An O atom (bonded to 1 In, 1 Ga and 2 Zn; to 1 Ga and 2 Zn without the defect; 2.69 Å from the defect) at interstitial H (charge -1; as H on metal; nearest metals Zn at 1.6 Å, In at 1.9 Å, Zn at 2.9 Å, In at 3.1 Å and Ga at 3.2 Å) in amorphous InGaZnO4 quenched at 270 K/ps was studied in HSE06 on r²SCAN geometries (remark: such values missed their lab check; a learned potential made the glass; usually not the lowest form at this charge), where its ¹⁷O quadrupolar coupling constant C_Q equals -4.46 MHz.